Computed values

## inward S diffusion at Rh(111), 1.8 × 10¹⁴ S atoms/cm², migration from the most favorable site no deeper than 2.15 Å to the most favorable one 2.15–4.3 Å deep
RPBE on rescaled rev-vdW-DF2 geometries results
remark: not checked against measurements; a host atom moved far off its site; the saddle leads to a state with a displaced host atom
ZPE-uncorrected overall barrier: 2.47 eV